r2SCAN+rVV10 gives the reaction MoO2Cl2 → MoO2Cl(H)* + Cl* (addition of the surface's O-H to its oxo ligand, with what it took from the surface in brackets, in which further bonds part too) on aminated m-HfO₂(001) with 3.8 bridging NH₂/nm² and 3.8 bridging OH/nm² (A = 1.06 nm² per cell) (remark: the saddle may be that of another motion; the slab has a lower form) a dTS(H–O) of the bond formed in the reaction of 0.98 Å, a dTS(Mo–O) of the bond formed in the reaction of 3.12 Å, a dTS(O–H) of the bond cleaved in the reaction of 2.21 Å and a lower bound on the saddle-point imaginary frequency of 48 1/cm.